Simulation summary

nickeline (NiAs) in P63/mmc, (10-12) surface, no spin by r2SCAN -> surface energy 0.98 J/m2
Y2Po2O7(331) slab in Fd-3m by r2SCAN (remark: perhaps lowered by a distortion) -> surface energy 0.48 J/m2
Zr-Pd compound ZrPd2 in I4/mmm, (112) surface by r2SCAN -> surface energy 1.73 J/m2
LiC32O4N2H33(10-1) slab in P1 by r²SCAN+D4 -> surface energy 0.15 J/m2
ThCr2Si2-type BaPd2As2(102) slab in I4/mmm by r2SCAN -> surface energy 0.61 J/m2
BaSr3Ga2Nb2O12 in Ibam, (110) surface by r2SCAN -> surface energy 1.26 J/m2
Sc8Ag4Ga3Sn in Pm-3m, (321) surface by PBEsol -> surface energy 1.43 J/m2
platinum thallium antimonide (PtTlSb) in F-43m, (110) surface by r²SCAN+rVV10 -> surface energy 0.61 J/m2